Compound & Symmetry & System & Method & E_form [eV/atom] \\
\hline
EuAl2Te4 & I422 & - & PBE & -0.8 \\
CrCo2NaS4 & P3m1 & - & r2SCAN & -0.9 \\
FeKP & P4/nmm & non-spin-polarized & r2SCAN & -0.4 \\
AgCrRb2H6 & P-3m1 & - & r2SCAN & -0.2 \\